DFT results

When tetragonal ordered PbSn₀.₅Si₀.₅As₂ (I4̄2m) is calculated with PBEsol, the formation energy is 0.19 eV/atom.

We ran TM on Fe5Pt4 (I4/mmm) (no spin) and found that its density of states within about 0.4 eV of the Fermi level is 1.556 states/eV per atom.

When rhombohedral H₄MnNS₆Sb₃ (R3) (in the unit cell of H₄MnAs₃NS₆) is calculated with PBEsol+DMFT, the calculated band gap is 1.77 eV.

We ran r2SCAN on tetragonal Co₂Fe₄Pd (I4mm) (+1.6% biaxial strain parallel to (110)) and found that its volume is 12.3 Å³/atom.